Simulation summary

second intermediate of aqueous Al-As bond oxidation by Br2 in the AlAs cluster model Al(OH)2(H2O)-AsH2, 3 further explicit waters, etchant at 1 mol/L, multistep oxidation; at this point: with the bond whole and no new group other than water on the metal after the oxidant has split
functional: B3LYP-D4/C-PCM
Al-As distance (bond to the leaving group): 2.688 Å